Zr2Ti2C3 in C2/m, +4.5% shear strain between [001] and [010]; DFT-r2SCAN; density of states within about 0.2 eV of the Fermi level: 0.392 states/eV per atom; energy relative to the unstrained cell: 12.89 meV/atom; shear stress: 6.809 GPa
Nb2C in P-3m1, +2.4% shear strain between [1-100] and [11-20]; HSEsol; density of states within about 0.2 eV of the Fermi level: 0.226 states/eV per atom; mean Fermi velocity: 3.757 10⁵ m/s; energy relative to the unstrained cell: 3.294 meV/atom; shear stress: 3.415 GPa
W6PtRh in P4/mmm, -2% uniaxial strain along [001]; MS0; density of states within about 0.2 eV of the Fermi level: 0.860 states/eV per atom
LaAg4Al2 in I4/mmm; DFT-r2SCAN; density of states within about 0.2 eV of the Fermi level: 0.396 states/eV per atom
CoPd3Ni4 in I4/mmm; DFT-HSE06; density of states within about 0.2 eV of the Fermi level: 0.421 states/eV per atom; spin polarisation near the Fermi level: -49.18 %; largest spin moment on one atom: 2.098 μB
HfPd2NiGe2 in P-4m2; DFT-PBEsol; density of states within about 0.2 eV of the Fermi level: 0.630 states/eV per atom
W5Al in C2/m; DFT-r2SCAN; density of states within about 0.2 eV of the Fermi level: 0.506 states/eV per atom; shear modulus (Hill average): 130.4 GPa; Young's modulus (Hill average): 337.0 GPa; Poisson's ratio (Hill average): 0.292; longitudinal speed of sound in a polycrystal: 5.157 km/s; transverse speed of sound in a polycrystal: 2.797 km/s
Mg4Ce2PtCu in Amm2, +3.38% shear strain between [100] and [010]; PBEsol+SOC; density of states within about 0.2 eV of the Fermi level: 2.453 states/eV per atom; largest spin moment on one atom: 0.661 μB; largest orbital moment on one atom, in size: 0.802 μB